Relaxed structures from a DFT study of SiH2(NHtBu)2 adsorbed on α-cristobalite SiO2(101) with 4.9 F per nm²

They can include metastable forms and reference structures, such as a clean host or a free molecule. Learned potentials proposed many of the starting structures, and made any amorphous part.

A slab (C8F8H30N2O56Si33), relaxed in r2SCAN+rVV10 with the first 40 atoms held:
137
Lattice="12.8567 0 0 -2.0524 12.6918 0 0 0 32" pbc="T T F"
H 7.08 2.814 5
H 3.353 5.987 5
H -0.375 9.16 5
H 8.755 12.333 5
H 1.73 0.184 5.474
H 10.859 3.357 5.474
H 7.132 6.53 5.474
H 3.405 9.703 5.474
O 5.86 1.102 6.332
O 2.133 4.275 6.332
O 11.262 7.448 6.332
O 7.535 10.621 6.332
Si 6.589 2.542 6.355
Si 2.862 5.715 6.355
Si -0.866 8.888 6.355
Si 8.264 12.061 6.355
Si 2.254 0.294 6.843
O 9.267 0.518 6.773
Si 11.383 3.467 6.843
O 5.539 3.691 6.773
Si 7.656 6.64 6.843
O 1.812 6.864 6.773
Si 3.929 9.813 6.843
O 10.941 10.037 6.773
O 0 2.816 6.898
O 9.129 5.989 6.898
O 5.402 9.162 6.898
O 1.675 12.335 6.898
Si 5.232 0.017 7.345
O 2.383 1.84 7.29
Si 1.505 3.19 7.345
O 11.512 5.013 7.29
Si 10.634 6.363 7.345
O 7.785 8.186 7.29
Si 6.907 9.536 7.345
O 4.058 11.358 7.29
O 7.806 2.577 7.414
O 4.078 5.75 7.414
O 0.351 8.923 7.414
O 9.48 12.096 7.414
Si 9.103 1.718 7.848
Si 5.376 4.891 7.846
Si 1.649 8.064 7.845
Si 10.779 11.239 7.843
O 10.409 2.672 7.866
O 6.68 5.846 7.866
O 2.953 9.019 7.866
O -0.773 12.192 7.866
O 5.262 0.644 8.834
O 1.544 3.823 8.832
O 10.664 6.991 8.835
O 6.931 10.161 8.836
O 8.892 1.137 9.336
O 5.173 4.293 9.331
O 1.447 7.469 9.331
O 10.574 10.644 9.325
Si 4.738 0.34 10.328
O 0.314 2.035 10.271
Si 1.005 3.495 10.316
O 9.406 5.21 10.266
Si 10.116 6.662 10.316
O 5.672 8.41 10.309
Si 6.403 9.852 10.329
O 1.979 11.58 10.325
O 11.008 0.628 10.821
Si 9.523 1.255 10.823
O 3.672 1.469 10.764
Si 5.791 4.423 10.819
O -0.069 4.615 10.759
Si 2.062 7.589 10.822
O 9.04 7.773 10.767
O -0.169 10.127 10.84
Si -1.655 10.753 10.81
O 5.344 10.982 10.779
O 7.264 3.769 10.871
O 3.538 6.939 10.872
Si 12.51 0.961 11.277
O 9.65 2.797 11.29
Si 8.772 4.141 11.292
O 5.928 5.97 11.26
Si 5.044 7.311 11.303
O 2.2 9.132 11.278
Si 1.328 10.482 11.307
O -1.539 12.296 11.279
O 5.968 0.398 11.369
O 2.218 3.546 11.379
O 11.334 6.693 11.375
O 7.637 9.883 11.367
O 8.569 0.437 11.823
Si 3.515 2.693 11.805
O 4.822 3.629 11.829
Si -0.221 5.845 11.795
O 1.086 6.782 11.816
Si 8.922 9.014 11.796
O 10.266 9.891 11.788
Si 5.197 12.217 11.808
F 12.553 1.615 12.712
F 8.8 4.779 12.73
F 5.065 7.893 12.764
F 1.325 11.063 12.769
F -0.428 5.284 13.245
H 9.218 11.888 13.154
F 3.3 2.13 13.252
F 8.713 8.468 13.251
F 4.944 11.675 13.256
H -1.339 9.826 14.095
H -1.385 12.336 14.204
H 10.966 1.452 14.329
H 8.2 2.391 14.544
H 7.36 11.046 14.467
Si 8.611 11.84 14.512
N 10.34 0.805 14.787
H 9.626 3.377 14.899
C -1.159 9.793 15.171
C 8.902 2.681 15.33
H -0.081 9.789 15.346
C -1.249 12.285 15.287
H -0.177 12.334 15.484
H 11.286 8.854 15.552
N 9.579 10.956 15.616
H 7.884 0.148 15.662
H 0.329 0.467 15.736
C 9.608 1.445 15.888
C 11.029 10.992 15.854
H 9.161 10.103 15.962
H 8.352 3.21 16.112
C 8.575 0.47 16.443
H 11.337 2.544 16.608
H 7.004 12.275 16.864
C 10.579 1.86 16.999
H 8.003 0.949 17.239
H 11.087 0.98 17.4
C -1.571 10.932 17.361
H -0.5 10.926 17.577
H 10.056 2.364 17.816
H 10.849 10.026 17.788
H 10.834 11.793 17.856

A slab (C8F8H30N2O56Si33), relaxed in r2SCAN+rVV10 with the first 40 atoms held:
137
Lattice="12.8567 0 0 -2.0524 12.6918 0 0 0 32" pbc="T T F"
H 7.08 2.814 5
H 3.353 5.987 5
H -0.375 9.16 5
H 8.755 12.333 5
H 1.73 0.184 5.474
H 10.859 3.357 5.474
H 7.132 6.53 5.474
H 3.405 9.703 5.474
O 5.86 1.102 6.332
O 2.133 4.275 6.332
O 11.262 7.448 6.332
O 7.535 10.621 6.332
Si 6.589 2.542 6.355
Si 2.862 5.715 6.355
Si -0.866 8.888 6.355
Si 8.264 12.061 6.355
Si 2.254 0.294 6.843
O 9.267 0.518 6.773
Si 11.383 3.467 6.843
O 5.539 3.691 6.773
Si 7.656 6.64 6.843
O 1.812 6.864 6.773
Si 3.929 9.813 6.843
O 10.941 10.037 6.773
O 0 2.816 6.898
O 9.129 5.989 6.898
O 5.402 9.162 6.898
O 1.675 12.335 6.898
Si 5.232 0.017 7.345
O 2.383 1.84 7.29
Si 1.505 3.19 7.345
O 11.512 5.013 7.29
Si 10.634 6.363 7.345
O 7.785 8.186 7.29
Si 6.907 9.536 7.345
O 4.058 11.358 7.29
O 7.806 2.577 7.414
O 4.078 5.75 7.414
O 0.351 8.923 7.414
O 9.48 12.096 7.414
Si 9.102 1.718 7.847
Si 5.376 4.891 7.846
Si 1.649 8.064 7.845
Si 10.778 11.238 7.844
O 10.408 2.671 7.866
O 6.68 5.846 7.866
O 2.953 9.019 7.866
O -0.774 12.192 7.866
O 5.26 0.645 8.833
O 1.549 3.832 8.828
O 10.661 6.986 8.837
O 6.938 10.162 8.834
O 8.884 1.135 9.334
O 5.178 4.294 9.332
O 1.447 7.469 9.331
O 10.577 10.642 9.328
Si 4.741 0.348 10.33
O 0.311 2.048 10.254
Si 1.005 3.506 10.311
O 9.402 5.228 10.302
Si 10.12 6.676 10.325
O 5.677 8.418 10.313
Si 6.406 9.861 10.328
O 1.981 11.588 10.337
O 11.01 0.632 10.801
Si 9.524 1.254 10.815
O 3.676 1.479 10.765
Si 5.793 4.429 10.822
O -0.067 4.627 10.754
Si 2.066 7.592 10.82
O 9.056 7.802 10.768
Si -1.653 10.765 10.814
O 5.346 10.995 10.763
O 7.266 3.773 10.882
O 3.543 6.944 10.866
O -0.169 10.135 10.851
Si 12.51 0.974 11.261
O 9.653 2.796 11.282
Si 8.773 4.139 11.308
O 5.934 5.977 11.258
Si 5.047 7.317 11.303
O 2.202 9.136 11.272
Si 1.33 10.486 11.313
O -1.532 12.313 11.263
O 5.976 0.412 11.364
O 2.215 3.551 11.377
O 11.345 6.71 11.377
O 7.635 9.899 11.371
O 8.58 0.436 11.827
Si 3.514 2.702 11.806
O 4.818 3.641 11.832
Si -0.215 5.854 11.795
O 1.096 6.784 11.819
Si 8.924 9.037 11.805
O 10.261 9.927 11.808
Si 5.2 12.223 11.802
F 12.546 1.633 12.693
F 8.806 4.737 12.764
F 5.064 7.895 12.765
F 1.333 11.056 12.779
H 9.1 11.986 13.143
F -0.428 5.287 13.242
F 4.94 11.662 13.241
F 3.298 2.138 13.252
F 8.707 8.48 13.253
H -1.344 12.04 13.964
H 10.882 1.581 14.22
H 8.278 2.444 14.276
H -1.419 9.557 14.275
Si 8.574 11.966 14.536
H 7.277 11.24 14.566
H 7.732 0.884 14.917
N 10.453 0.942 14.872
C -1.213 12.169 15.041
C 8.181 1.843 15.184
H -0.141 12.198 15.241
H 0.407 0.437 15.328
H 10.309 3.586 15.279
C -1.25 9.692 15.345
H -0.175 9.664 15.539
N 9.552 11.008 15.556
C 9.561 1.624 15.82
C 10.998 11.02 15.81
H 7.505 2.364 15.867
H 11.144 8.852 15.869
H 9.094 10.218 15.988
C 10.182 2.973 16.176
H 11.162 2.831 16.636
H 6.919 12.491 16.845
H 9.545 3.524 16.869
C 9.413 0.771 17.078
C -1.611 11.205 17.31
H 10.385 0.601 17.545
H -0.543 11.184 17.539
H 10.835 12.159 17.644
H 8.758 1.268 17.796
H 10.761 10.407 17.879

A slab (C8F8H30N2O56Si33), relaxed in r2SCAN+rVV10 with the first 40 atoms held:
137
Lattice="12.8567 0 0 -2.0524 12.6918 0 0 0 32" pbc="T T F"
H 7.08 2.814 5
H 3.353 5.987 5
H -0.375 9.16 5
H 8.755 12.333 5
H 1.73 0.184 5.474
H 10.859 3.357 5.474
H 7.132 6.53 5.474
H 3.405 9.703 5.474
O 5.86 1.102 6.332
O 2.133 4.275 6.332
O 11.262 7.448 6.332
O 7.535 10.621 6.332
Si 6.589 2.542 6.355
Si 2.862 5.715 6.355
Si -0.866 8.888 6.355
Si 8.264 12.061 6.355
Si 2.254 0.294 6.843
O 9.267 0.518 6.773
Si 11.383 3.467 6.843
O 5.539 3.691 6.773
Si 7.656 6.64 6.843
O 1.812 6.864 6.773
Si 3.929 9.813 6.843
O 10.941 10.037 6.773
O 0 2.816 6.898
O 9.129 5.989 6.898
O 5.402 9.162 6.898
O 1.675 12.335 6.898
Si 5.232 0.017 7.345
O 2.383 1.84 7.29
Si 1.505 3.19 7.345
O 11.512 5.013 7.29
Si 10.634 6.363 7.345
O 7.785 8.186 7.29
Si 6.907 9.536 7.345
O 4.058 11.358 7.29
O 7.806 2.577 7.414
O 4.078 5.75 7.414
O 0.351 8.923 7.414
O 9.48 12.096 7.414
Si 9.102 1.718 7.846
Si 5.376 4.891 7.846
Si 1.649 8.064 7.845
Si 10.778 11.238 7.844
O 10.408 2.671 7.866
O 6.68 5.846 7.866
O 2.953 9.019 7.866
O -0.774 12.192 7.866
O 5.262 0.645 8.833
O 1.549 3.833 8.828
O 10.661 6.987 8.836
O 6.937 10.163 8.834
O 8.884 1.134 9.333
O 5.179 4.294 9.332
O 1.447 7.47 9.331
O 10.578 10.642 9.328
Si 4.745 0.346 10.331
O 0.313 2.048 10.252
Si 1.008 3.505 10.311
O 9.405 5.23 10.306
Si 10.124 6.678 10.326
O 5.684 8.417 10.316
Si 6.411 9.861 10.329
O 1.987 11.584 10.334
O 11.013 0.631 10.797
Si 9.527 1.253 10.813
O 3.678 1.474 10.768
Si 5.795 4.427 10.822
O -0.065 4.625 10.757
Si 2.069 7.591 10.819
O 9.061 7.804 10.77
O -0.166 10.136 10.849
Si -1.65 10.767 10.813
O 5.35 10.993 10.768
O 7.269 3.772 10.88
O 3.547 6.945 10.861
Si 12.511 0.974 11.26
O 9.657 2.795 11.279
Si 8.775 4.138 11.308
O 5.935 5.974 11.26
Si 5.05 7.315 11.303
O 2.203 9.134 11.275
Si 1.334 10.485 11.312
O -1.529 12.315 11.262
O 5.98 0.409 11.365
O 2.219 3.549 11.375
O 11.351 6.713 11.374
O 7.642 9.903 11.369
O 8.583 0.438 11.828
Si 3.517 2.699 11.806
O 4.822 3.636 11.831
Si -0.212 5.854 11.796
O 1.102 6.781 11.819
Si 8.929 9.039 11.805
O 10.266 9.928 11.809
Si 5.205 12.223 11.805
F 12.543 1.636 12.691
F 8.806 4.73 12.766
F 5.063 7.892 12.766
F 1.338 11.059 12.777
H 9.132 12.006 13.143
F -0.427 5.291 13.243
F 4.95 11.667 13.247
F 3.299 2.138 13.253
F 8.71 8.481 13.253
H -1.282 12.063 13.934
H 10.864 1.57 14.26
H -1.297 9.582 14.258
H 8.315 2.455 14.384
Si 8.628 11.945 14.542
H 7.349 11.186 14.568
H 7.752 0.871 14.949
N 10.472 0.909 14.915
C -1.156 12.204 15.01
H -0.085 12.265 15.211
H 0.437 0.462 15.29
C 8.209 1.812 15.262
C -1.128 9.73 15.327
H 10.352 3.53 15.455
H -0.052 9.733 15.516
N 9.641 10.99 15.53
C -1.771 11.043 15.786
C 9.583 1.55 15.893
H 11.292 8.88 15.859
H 7.534 2.307 15.966
H 9.206 10.181 15.952
C 10.214 2.874 16.32
H 11.189 2.701 16.779
H 6.918 12.375 16.824
H 9.576 3.397 17.036
C 9.423 0.637 17.106
C -1.528 11.243 17.284
H -0.46 11.252 17.513
H 10.391 0.434 17.566
H -1.963 12.188 17.613
H 8.772 1.106 17.847
H 10.865 10.437 17.858

A slab (C8F8H30N2O56Si33), relaxed in r2SCAN+rVV10 with the first 40 atoms held:
137
Lattice="12.8567 0 0 -2.0524 12.6918 0 0 0 32" pbc="T T F"
H 7.08 2.814 5
H 3.353 5.987 5
H -0.375 9.16 5
H 8.755 12.333 5
H 1.73 0.184 5.474
H 10.859 3.357 5.474
H 7.132 6.53 5.474
H 3.405 9.703 5.474
O 5.86 1.102 6.332
O 2.133 4.275 6.332
O 11.262 7.448 6.332
O 7.535 10.621 6.332
Si 6.589 2.542 6.355
Si 2.862 5.715 6.355
Si -0.866 8.888 6.355
Si 8.264 12.061 6.355
Si 2.254 0.294 6.843
O 9.267 0.518 6.773
Si 11.383 3.467 6.843
O 5.539 3.691 6.773
Si 7.656 6.64 6.843
O 1.812 6.864 6.773
Si 3.929 9.813 6.843
O 10.941 10.037 6.773
O 0 2.816 6.898
O 9.129 5.989 6.898
O 5.402 9.162 6.898
O 1.675 12.335 6.898
Si 5.232 0.017 7.345
O 2.383 1.84 7.29
Si 1.505 3.19 7.345
O 11.512 5.013 7.29
Si 10.634 6.363 7.345
O 7.785 8.186 7.29
Si 6.907 9.536 7.345
O 4.058 11.358 7.29
O 7.806 2.577 7.414
O 4.078 5.75 7.414
O 0.351 8.923 7.414
O 9.48 12.096 7.414
Si 9.104 1.718 7.845
Si 5.377 4.892 7.846
Si 1.649 8.065 7.845
Si 10.778 11.237 7.845
O 10.408 2.673 7.866
O 6.681 5.846 7.865
O 2.953 9.019 7.866
O -0.775 12.192 7.866
O 5.268 0.64 8.835
O 1.53 3.815 8.836
O 10.668 6.992 8.834
O 6.938 10.17 8.832
O 8.896 1.126 9.33
O 5.175 4.308 9.334
O 1.441 7.472 9.33
O 10.574 10.642 9.329
Si 4.698 0.35 10.315
O 0.222 2.091 10.301
Si 0.969 3.524 10.32
O 9.372 5.258 10.289
Si 10.104 6.7 10.317
O 5.642 8.425 10.268
Si 6.372 9.869 10.313
O 1.903 11.606 10.296
O 3.644 1.503 10.711
O -0.075 4.681 10.738
O 9.052 7.848 10.732
O 5.319 11.015 10.737
Si 9.495 1.263 10.825
Si 5.768 4.445 10.834
Si 2.047 7.62 10.822
Si -1.684 10.786 10.824
O 10.968 0.607 10.896
O 7.246 3.798 10.9
O 3.518 6.962 10.887
O -0.213 10.128 10.899
O 2.188 9.17 11.249
O -1.543 12.339 11.248
Si 12.477 0.984 11.306
O 9.635 2.815 11.257
Si 8.759 4.161 11.296
O 5.904 5.995 11.273
Si 5.027 7.342 11.293
Si 1.298 10.506 11.306
O 5.902 0.38 11.389
O 2.175 3.548 11.389
O 11.308 6.73 11.391
O 7.577 9.896 11.385
O 8.513 0.474 11.824
Si 3.485 2.699 11.785
O 4.786 3.638 11.815
Si -0.236 5.89 11.795
O 1.059 6.841 11.825
Si 8.887 9.055 11.794
O 10.185 10.005 11.825
Si 5.157 12.225 11.798
F 5.076 7.982 12.728
F 12.521 1.569 12.764
F 8.823 4.765 12.752
F 1.343 11.093 12.763
F 3.283 2.073 13.209
F -0.427 5.311 13.239
F 8.691 8.465 13.231
F 4.957 11.636 13.235
H 7.447 2.603 13.628
H 2.504 5.318 13.588
H 4.213 5.771 13.724
H 5.76 2.291 14.075
C 3.384 5.278 14.234
C 6.784 2.311 14.449
H 3.67 4.239 14.397
H 7.194 4.93 14.384
H 1.803 7.484 14.683
H 7.064 1.303 14.763
H 3.508 7.957 14.837
N 6.568 4.647 15.128
H 6.271 7.118 15.108
C 2.691 7.419 15.32
H 9.047 3.571 15.362
C 6.909 3.299 15.612
H 1.025 5.267 15.65
C 3.083 5.956 15.566
Si 5.937 5.981 16.01
C 8.345 3.278 16.146
C 1.933 5.222 16.255
H 2.467 7.919 16.265
H 4.908 2.916 16.357
H 2.194 4.175 16.417
N 4.274 5.869 16.421
H 8.623 2.282 16.499
C 5.938 2.892 16.717
H 8.451 3.981 16.975
H 6.168 1.882 17.059
H 1.714 5.676 17.225
H 6.563 6.194 17.346
H 4.064 6.093 17.383
H 6.012 3.563 17.576
